Task: estimate the TASK result for a Si dangling bond (backed by three Si, a centre of the Pb family) near the interface of SiO2 on Si(111) (0.8 Å into the Si from interface 2) (remark: one site in one model; one charge is only metastable; the same calculation in HSE06 failed its lab check).
Answer: E_t − E_v (+1/0), Si -0.28 eV

Q: What does DFT-HSE06 give for interstitial H near the interfaces of the Si(001)/SiO2/HfO2 stack (0.7 Å into Si, measured from interface 1, the upper (001) Si face in contact with SiO2, 2 Si bonds (q = +1), 1 Si bonds (q = -1)) (remark: one site in one model; a metastable level; this method missed its lab check)?
A: The E_t − E_v (+1/0), Si is 0.92 eV, the (+1/0) charge transition level below the CBM of Si is 0.20 eV, the ε(+1/0) − E_VBM, a-SiO2 is 4.88 eV, the energy from the +1/0 transition level up to the amorphous SiO2 CBM is 2.59 eV, the ε(+1/0) − E_VBM, a-HfO2 is 4.12 eV and the energy from the +1/0 transition level up to the amorphous HfO2 CBM is 1.43 eV.